DFT results

Crystal & Space group & Functional & Calculated Eg (direct) [eV] \\
\hline
ScInAl2N4 & P2/m & LAK & 2.556 \\